First-principles data

crystal; symmetry; functional; remark; harmonic mean of the directional hole effective masses [m_0]
SnGe5SeTe5; Pm, no. 6; r2SCAN; doubtful; 0.229
MgHgZn2O4; I-42m; PBEsol; doubtful: the gap is so narrow that the bands may be inverted; 0.270